C15H14Cl2 (space group #2) by r2SCAN+rVV10 => mh* (11° from b) 6.5 m_0, hole effective mass along a direction 17° from [10−1] 16 m_0
K3Sc3TcO8 (space group #166) by r2SCAN => hole effective mass mh* in the (001) plane 2.7 m_0, hole effective mass along c 9.0 m_0